Calculated properties

Crystal & System & Method & Remark & Result \\
\hline
F⁻-assisted hydrolysis of the Si–N bond in the silicon nitride cluster model SiF$_3$-NHSiH$_3$ in aqueous solution & 3 added explicit waters, c(etchant) = 1 mol/L, along the associative path & DLPNO-CCSD(T)/CBS//B3LYP-D4 plus ωB97M-V/SMD solvation & this method missed its lab check & free energy of adduct intermediate IM3 with respect to the isolated reactants at 25 °C -48.2 kJ mol⁻¹; ΔG$_{TS4}$ relative to the sum of the isolated reactants (Si-F scission, T = 25 °C) 26.9 kJ mol⁻¹; ΔG of adduct intermediate IM4 with respect to the separate reactants at 25 °C -11.1 kJ mol⁻¹; Gibbs energy of the fifth transition state relative to the separated reactants (Si-O forms, 25 °C) 9.2 kJ/mol; G$_{rel}$ of the 5th intermediate (adduct, T = 25 °C, referenced to separated reactants) -9.6 kJ mol⁻¹; Gibbs energy of the sixth transition state relative to the separated reactants (Si-N breaks and H transfer, 25 °C) -0.8 kJ/mol \\
HF-assisted Si(NH$_2$)$_2$F-NHSiH$_3$ + H2O reaction (aqueous Si–N cleavage, silicon nitride cluster model) & 3 added explicit waters, c(etchant) = 1 mol/L, along the associative path & r²SCAN-D4/SMD//B3LYP-D4 & this method missed its lab check & free energy of adduct intermediate IM3 with respect to the isolated reactants at 25 °C -51.8 kJ mol⁻¹; ΔG‡ of TS4 measured from the separated reactants (Si–O bond-forming step, 25 °C) -39.0 kJ mol⁻¹; ΔG of adduct intermediate IM4 with respect to the separate reactants at 25 °C -39.6 kJ mol⁻¹; Gibbs energy at 25 °C of transition state 5 (2 hydrogen transfers) with respect to the infinitely separated reactants -39.5 kJ mol⁻¹; G$_{rel}$ of the 5th intermediate (adduct, T = 25 °C, referenced to separated reactants) -44.7 kJ mol⁻¹; Gibbs energy of the sixth transition state relative to the separated reactants (2 H transfers, 25 °C) -37.8 kJ/mol \\
rupture of the silicon–carbon bond of the low-k organosilicate model compound Si(OH)F$_2$-CH$_3$ by the HF$_2$⁻ anion in an aqueous medium & 3 added explicit waters, c(etchant) = 1 mol/L, along the associative path & r²SCAN-D4/SMD//B3LYP-D4 & this method missed its lab check & free energy of adduct intermediate IM3 with respect to the isolated reactants at 25 °C 16.1 kJ mol⁻¹; Gibbs energy of the fourth transition state relative to the separated reactants (Si-C breaks and H transfer, 25 °C) 108.0 kJ/mol; Gibbs free energy of the product complex relative to the separated reactants at 25 °C -107.6 kJ mol⁻¹ \\
attack of H$_2$O$_2$ on the oxidized germanium nitride surface model Ge(OH)$_3$-NH$_2$ in water that cleaves Ge–N and leaves O–O intact & 3 added explicit waters, c(etchant) = 1 mol/L, along the associative path & PBE0-D3(BJ)/SMD//B3LYP-D4 & this method missed its lab check & free energy of adduct intermediate IM3 with respect to the isolated reactants at 25 °C 16.7 kJ mol⁻¹; ΔG$_{TS4}$ relative to the sum of the isolated reactants (Ge-O scission, T = 25 °C) 23.2 kJ mol⁻¹; ΔG of adduct intermediate IM4 with respect to the separate reactants at 25 °C -18.5 kJ mol⁻¹; G$_{rel}$ of the 5th TS (Ge-N bond scission, T = 25 °C, referenced to separated reactants) 20.3 kJ mol⁻¹; Gibbs free energy of the product complex relative to the separated reactants at 25 °C -8.3 kJ mol⁻¹ \\
cleavage of the Si-N bond in SiF$_3$-N(SiH$_3$)$_2$ (Si3N4 cluster model) by aqueous HF in the presence of acetic acid & reactants plus 3 explicit H2O, preformed etchant complex conc. 1 M, associative mechanism & PBE0-D3(BJ)/SMD//B3LYP-D4 & this method missed its lab check & free energy of adduct intermediate IM3 with respect to the isolated reactants at 25 °C -19.6 kJ mol⁻¹; ΔG of adduct intermediate IM4 with respect to the separate reactants at 25 °C -9.6 kJ mol⁻¹; G$_{rel}$ of the 5th TS (Si-N bond scission, T = 25 °C, referenced to separated reactants) -0.9 kJ mol⁻¹; Gibbs free energy of the product complex relative to the separated reactants at 25 °C -28.2 kJ mol⁻¹ \\
cleavage of the Si–N bond of the silicon nitride cluster model Si(NH$_2$)$_2$F-NHSiH$_3$ by H$_3$PO$_4$ in aqueous solution & 6 added explicit waters, c(etchant) = 1 mol/L, along the associative path & ωB97M-V/C-PCM//B3LYP-D4 & this method missed its lab check & free energy of adduct intermediate IM3 with respect to the isolated reactants at 25 °C -46.3 kJ mol⁻¹; fourth transition-state free energy with respect to infinitely separated reactants (hydrogen transfer, 25 °C) -48.0 kJ mol⁻¹; ΔG of adduct intermediate IM4 with respect to the separate reactants at 25 °C -56.3 kJ mol⁻¹; G$_{rel}$ of the 5th intermediate (adduct, T = 25 °C, referenced to separated reactants) -107.2 kJ mol⁻¹; ΔG‡ of the Si-N bond-breaking transition state TS6 with respect to the separated reactants at 25 °C -77.5 kJ mol⁻¹; Gibbs free energy of the product complex relative to the separated reactants at 25 °C -89.9 kJ mol⁻¹ \\